Calculated properties

AMSET without the carriers' screening of phonons (r2SCAN's bands fitted to HSE06's, with spin-orbit coupling) run on orthorhombic ordered Mg₀.₅Cd₀.₅Sb₂ (F222, orthorhombic), temperature: 900, bands: hse06, carriers: electrons, doping: 19 finished: relative contribution of polar optical phonons to electron scattering in the pure crystal at 900 K = 77 %, intrinsic electron–polar-phonon scattering rate at 900 K = 54.9 per ps, σ (AMSET, ne = 10¹⁹ cm⁻³, T = 900 K) = 150 S/cm, AMSET thermopower at n = 10¹⁹ cm⁻³ and T = 900 K = -306 μV/K
r²SCAN run on hexagonal Hf₅Zr₃Ti (P-62m, hexagonal) (remark: the magnetic order is undecided) finished: maximum local magnetic moment = 0.36 μB, spontaneous magnetization = 0.01 T, abs(P(EF)) = 4 %, energy of the lowest non-ferromagnetic order relative to the ferromagnetic state = 2 meV per magnetic atom
Eliashberg theory (on r2SCAN's linear response, with PBEsol's spin-orbit correction) run on cubic CaYIr₄ (F-43m, cubic), spin-orbit: if heavy finished: isotropic Eliashberg Tc (r2SCAN, SOC-corrected where applicable) = 9.9 K, superconducting transition temperature from anisotropic Eliashberg theory in r2SCAN, including any correction for spin-orbit coupling = 10.3 K, λ = 1.21, logarithmically averaged phonon energy ħω_log = 10.5 meV, γ (r2SCAN, with SOC correction if any) = 29.72 mJ/(mol K²), clean-limit London penetration depth (r2SCAN, with any spin-orbit correction) = 102 nm
Boltzmann equation in r2SCAN run on Si11As7 (P2/m), temperature: 300 finished: average lattice thermal conductivity at 300 K from the Boltzmann transport equation with r2SCAN = 24.25 W/m·K, minimum over directions of the r2SCAN lattice thermal conductivity (LTC) at 300 K = 2.95 W/m·K, r2SCAN anisotropy ratio (max/min) of the lattice thermal conductivity κL at 300 K = 17.0, mean phonon Γ/ω (r2SCAN, 300 K) = 0.4 %, wave-like tunneling fraction of the lattice thermal conductivity at 300 K from the Boltzmann transport equation with r2SCAN = 1.00 %
r2SCAN with the coupling to phonons run on trigonal Ti₄Be₂C₅ (P-3m1, trigonal) finished: Sommerfeld constant γ from r2SCAN = 3.49 mJ/(mol K²)
r2SCAN with the gap of HSE06, with independent particles run on rhombohedral Be₃AlPSe₃ (R3m, rhombohedral) finished: maximum refractive index over all polarization directions at a wavelength of 450 nm = 2.63
AMSET without the carriers' screening of phonons (r2SCAN's bands fitted to HSE06's, with spin-orbit coupling) run on orthorhombic HgCd₂SeS₂ (Cmc2₁, orthorhombic) finished: relative contribution of polar optical phonons to electron scattering in the pure crystal at 600 K = 97 %, ratio of the maximum n-type power factor along the best axis to the worst-axis power factor at the same carrier concentration (AMSET, 600 K) = 1.1, peak n-type thermoelectric power factor S²σ at 600 K along the most favorable axis, from AMSET = 3.4 μW/(cm K²), σ (AMSET, ne = 10¹⁹ cm⁻³, T = 600 K) = 148 S/cm, μe (n = 10¹⁹ cm⁻³, 600 K, AMSET) = 92 cm2/V·s
r2SCAN+U run on monoclinic Ca₂VO₄ (P2₁/c, monoclinic) (remark: the magnetic order is undecided) finished: total magnetic moment per atom = 0.14 μ_B/atom